Simulation summary

DFT (PBEsol) run on Sn (P4/nmm), +1% uniaxial strain along [001] finished: strain averaged over the two transverse directions = 3.104 %